Simulation summary

An O atom (bonded to 1 In and 2 Ga at 1.79 to 2.19 Å) in amorphous In-Ga-Zn oxide (In:Ga:Zn = 1:4:1) (defect-free, quenched sample 4) was studied in r²SCAN with semicore states (remark: such values missed their lab check; a learned potential made the glass; the sign means little, as η is near 1), where its quadrupole coupling C_Q of ¹⁷O equals 3.76 MHz. Within r²SCAN, an O atom (bonded to 3 In and 1 Zn; 3.68 Å from the defect) at interstitial H (charge +1; as a hydroxyl; nearest metals Ga at 2.4 Å, In at 2.6 Å, Ga at 2.6 Å, In at 2.9 Å and In at 2.9 Å) in amorphous In-Ga-Zn oxide (In:Ga:Zn = 3:1:1) (remark: such values missed their lab check; a learned potential made the glass) is found to have a quadrupole coupling C_Q of ¹⁷O of 3.81 MHz and a field-gradient asymmetry η of 0.15. An O atom (bonded to 2 In and 1 Ga at 1.84 to 2.13 Å) (the higher in coupling of 2 such) in a-In-Ga-O (cation ratio In:Ga = 1:2) (defect-free quenched configuration #8) was studied in LAK on r²SCAN geometries (remark: such values missed their lab check; a learned potential made the glass), where its quadrupole coupling C_Q of ¹⁷O equals 5.63 MHz. Within LAK on r²SCAN geometries, an O atom (bonded to 1 In and 2 Ga at 1.81 to 2.22 Å) in a-In-Ga-O (cation ratio In:Ga = 1:5) (defect-free quenched configuration #6) (remark: such values missed their lab check; a learned potential made the glass) is found to have a quadrupole coupling C_Q of ¹⁷O of 4.90 MHz.